Simulation summary

[PBEsol on rescaled r2SCAN geometries (VASP)] BAs (space group F-43m), Sn substituting for B at the (111) coherent twin boundary, a rotation twin, charge +1 (remark: not checked against measurements; uncertain by about 0.005 eV from the potential step across the fault): dopant segregation energy at the site closest to the fault plane, taken from the side of the polar fault with the lower dopant energy, negative values meaning segregation is favored = -0.129 eV
[DFT (r2SCAN)] SiC (space group P6_3mc), Pb_Si at a single Shockley stacking fault (1SSF) of type (4,2) on (0001), 6H polytype, Zhdanov numbers counted towards the Si face, charge 0 (remark: not checked against measurements): segregation energy at the site closest to the fault plane (negative = bound) = 0.059 eV, minimum segregation energy among sites near the fault, negative if attractive = 0.000 eV
[RPBE on r2SCAN geometries] Cu (space group Fm-3m), Cu-site Ag at the (111) ESF (remark: not checked against measurements): segregation energy at the site closest to the fault plane (negative = bound) = -0.007 eV, minimum segregation energy among sites near the fault, negative if attractive = -0.009 eV
[DFT (r2SCAN)] Al3Sc (space group Pm-3m), Hf substituting for Al at the (111) coherent twin boundary (remark: not checked against measurements): segregation energy at the site closest to the fault plane (negative = bound) = 0.026 eV, minimum segregation energy among sites near the fault, negative if attractive = -0.106 eV, change in fault energy per 1% of sites, estimated for a dilute random solid solution = -6.3 mJ/m²
[HSE06 on r2SCAN geometries] CdS (space group P63mc), Ga on Cd's site at the I2 stacking fault on (0001), charge +1 (remark: not checked against measurements): dopant segregation energy at the site closest to the fault plane, taken from the side of the polar fault with the lower dopant energy, negative values meaning segregation is favored = 0.040 eV, dopant segregation energy at the most favorable site near the fault, taken from the side of the polar fault with the lower dopant energy, negative values meaning segregation is favored = 0.002 eV
[RPBE on r2SCAN geometries] RuAl (space group Pm-3m), Pd on Al's site at the antiphase boundary on (112), with a shift of 1/2[11-1], after sliding sideways from the ideal structure (remark: not checked against measurements; may be too low, as whole planes slid): segregation energy at the site closest to the fault plane (negative = bound) = -1.030 eV
[PBEsol on r2SCAN geometries] AlAs (space group F-43m), Mn substituting for Al at an intrinsic stacking fault (ISF) on (111), charge -1 (remark: not checked against measurements): dopant segregation energy at the site closest to the fault plane, taken from the side of the polar fault with the lower dopant energy, negative values meaning segregation is favored = 0.024 eV, dopant segregation energy at the most favorable site near the fault, taken from the side of the polar fault with the lower dopant energy, negative values meaning segregation is favored = -0.007 eV
[HSE06 on r2SCAN geometries] InN (space group P6_3mc), Si_In at the (10-10) IDB* inversion domain boundary, charge +1 (remark: not checked against measurements): segregation energy at the site closest to the fault plane (negative = bound) = -0.080 eV, minimum segregation energy among sites near the fault, negative if attractive = -0.217 eV
[DFT (r2SCAN)] Al (space group Fm-3m), Bi on Al's site at the top of the slip by 1/6[11-2] on (111) (remark: not checked against measurements): segregation energy at the site closest to the fault plane (negative = bound) = -0.263 eV, change in fault energy per 1% of sites, estimated for a dilute random solid solution = -15.3 mJ/m²
[BEEF-vdW on rescaled rev-vdW-DF2 geometries] substitutional Sb at the Co site 0.9 Å below the Co/Si-terminated CoSi(100) surface, Sb relaxes off the site (remark: the same calculation in rev-vdW-DF2 missed its lab check on pure metals; reference state: metastable, as a structure with a displaced host atom lies over 1 eV lower): seg. energy (ref. like site at depth 4.3 Å, negative favors this site) = -5.29 eV
[PBEsol on r2SCAN geometries] InAs (space group F-43m), Si substituting for In at the (110) antiphase boundary, after sliding sideways from the ideal structure, charge +1 (remark: not checked against measurements; the reference site may not be converged): segregation energy at the site closest to the fault plane (negative = bound) = -0.135 eV
[RPBE on r2SCAN geometries] Ru (space group Fm-3m), vacant Ru site at the coherent twin boundary lying on the (111) plane (remark: not checked against measurements; the reference site may not be converged): segregation energy at the site closest to the fault plane (negative = bound) = -0.063 eV, minimum segregation energy among sites near the fault, negative if attractive = -0.131 eV
[DFT (r2SCAN)] Mo (space group Im-3m), Mo-site Os at the energy barrier top for 1/2[1-11] shear on (110) (remark: not checked against measurements): segregation energy at the site closest to the fault plane (negative = bound) = -0.439 eV, change in fault energy per 1% of sites, estimated for a dilute random solid solution = -28.9 mJ/m²
[DFT (r2SCAN)] Re (space group P63/mmc), S on Re's site at the I2 stacking fault on (0001) (remark: not checked against measurements; the reference site may not be converged; a lower structure may be missing): segregation energy at the site closest to the fault plane (negative = bound) = 0.310 eV, minimum segregation energy among sites near the fault, negative if attractive = -0.057 eV
[HSE06 on r2SCAN geometries] ZnO (space group P6_3mc), Fe_Zn at the (10-10) IDB* inversion domain boundary, charge +1 (remark: not checked against measurements): segregation energy at the site closest to the fault plane (negative = bound) = 0.035 eV, minimum segregation energy among sites near the fault, negative if attractive = -0.084 eV
[r2SCAN+rVV10 on rescaled rev-vdW-DF2 geometries] Sn in place of one Si atom 2.7 Å below the Si-terminated IrSi(011) surface, axes b < a < c (remark: the same calculation in rev-vdW-DF2 missed its lab check on pure metals; reference state: a whole plane shifted sideways, so it may depend on the slab's size): seg. energy (ref. like site at depth 4.5 Å, negative favors this site) = -0.08 eV
[HSE06 on r2SCAN geometries] CdTe (space group F-43m), Cl substituting for Te at the (111) coherent twin boundary, a rotation twin, charge +1 (remark: not checked against measurements): dopant segregation energy at the site closest to the fault plane, taken from the side of the polar fault with the lower dopant energy, negative values meaning segregation is favored = -0.012 eV
[PBEsol on r2SCAN geometries] Au (space group Fm-3m), Ni substituting for Au at the (111) coherent twin boundary (remark: not checked against measurements): segregation energy at the site closest to the fault plane (negative = bound) = 0.051 eV, minimum segregation energy among sites near the fault, negative if attractive = 0.030 eV
[HSE06 on r2SCAN geometries (VASP)] Si (space group Fd-3m), Ar interstitial at the (111) CTB, charge 0 (remark: not checked against measurements): minimum segregation energy over the fault sites (E_seg < 0 when bound) = -1.693 eV
[HSE06 on r2SCAN geometries] BN (space group F-43m), Sb substituting for B at an intrinsic stacking fault (ISF) on (111), charge 0 (remark: not checked against measurements): segregation energy at the site closest to the fault plane (negative = bound) = -0.668 eV
[DFT (r2SCAN)] TiN (space group Fm-3m), Si dopant at an N lattice site, cation-plane coherent TB on (111), (remark: not checked against measurements): segregation energy at the site closest to the fault plane (negative = bound) = -0.821 eV, change in fault energy per 1% of sites, estimated for a dilute random solid solution = -23.0 mJ/m²
[DFT (r2SCAN)] Rh (space group Fm-3m), Rh-site Al at the energy barrier top for 1/6[11-2] shear on (111) (remark: not checked against measurements): segregation energy at the site closest to the fault plane (negative = bound) = -0.056 eV, minimum segregation energy among sites near the fault, negative if attractive = -0.074 eV, change in fault energy per 1% of sites, estimated for a dilute random solid solution = -5.3 mJ/m²
[PBEsol on r2SCAN geometries] RhAl (space group Pm-3m), Mn substituting for Al at the (110) antiphase boundary, with a shift of 1/2[1-11], after sliding sideways from the ideal structure (remark: not checked against measurements): segregation energy at the site closest to the fault plane (negative = bound) = 0.230 eV, minimum segregation energy among sites near the fault, negative if attractive = 0.149 eV
[DFT (r2SCAN)] W (space group Im-3m), P on W's site at the top of the slip by 1/2[1-11] on (110) (remark: not checked against measurements): segregation energy at the site closest to the fault plane (negative = bound) = -1.295 eV, change in fault energy per 1% of sites, estimated for a dilute random solid solution = -60.5 mJ/m²
[HSE06 on r2SCAN geometries (VASP)] GaAs (space group F-43m), H_i at the (111) ESF, charge +1 (remark: not checked against measurements; uncertain by about 0.005 eV from the potential step across the fault): ΔE_seg (most stable site in or adjacent to the polar fault vs. the side where the guest is lower in energy, < 0 if bound) = -0.050 eV
[RPBE on rescaled rev-vdW-DF2 geometries] C in place of one N atom 2.4 Å below the N-terminated ε-TaN(10-11) surface (remark: the same calculation in rev-vdW-DF2 missed its lab check on pure metals; reference state: run without spin, though it may be magnetic): seg. energy (ref. like site at depth 4.8 Å, negative favors this site) = -0.11 eV
[BEEF-vdW on rescaled rev-vdW-DF2 geometries] single O_Al defect 2.9 Å beneath the Al-terminated NiAl(100) surface, O relaxes off the site (remark: the same calculation in rev-vdW-DF2 missed its lab check on pure metals; run without spin, though it may be magnetic; metastable, as a structure with a displaced host atom lies lower): seg. energy (ref. like site at depth 5.7 Å, negative favors this site) = -1.30 eV
[BEEF-vdW on rescaled rev-vdW-DF2 geometries] W in place of one Si atom 3.1 Å below the Ni-terminated δ-Ni2Si(100) surface, axes b < a < c (remark: the same calculation in rev-vdW-DF2 missed its lab check on pure metals; reference state: metastable, as a structure with a displaced host atom lies lower): seg. energy (ref. like site at depth 3.5 Å, negative favors this site) = 0.03 eV
[rev-vdW-DF2] substitutional Sb at the Zr site 1.1 Å below the Si-terminated ZrSi2(021) surface, axes c < a < b, Sb relaxes off the site (remark: this method missed its lab check on pure metals; reference state: metastable, as a structure with a displaced host atom lies lower): seg. energy (ref. like site at depth 4.6 Å, negative favors this site) = -1.96 eV
[DFT (r2SCAN)] GaN (space group F-43m), H interstitial at the (111) ISF, charge +1 (remark: not checked against measurements): minimum segregation energy over sites in the planar fault, for the side of the polar fault on which the defect has the lower energy, negative if bound to the fault = -0.020 eV, dopant segregation energy at the most favorable site near the fault, taken from the side of the polar fault with the lower dopant energy, negative values meaning segregation is favored = -0.093 eV
[PBEsol on r2SCAN geometries] Nb (space group Im-3m), Pb substituting for Nb at the (112) coherent twin boundary, after sliding sideways from the ideal structure (remark: not checked against measurements; the reference site may not be converged): segregation energy at the site closest to the fault plane (negative = bound) = -0.040 eV
[PBEsol on r2SCAN geometries] TaSi2 (space group P6_222), selenium on the silicon sublattice at the (0001) stacking fault, with a shift of 1/6[2-1-10] (remark: not checked against measurements): segregation energy at the site closest to the fault plane (negative = bound) = -0.257 eV, minimum segregation energy among sites near the fault, negative if attractive = -0.540 eV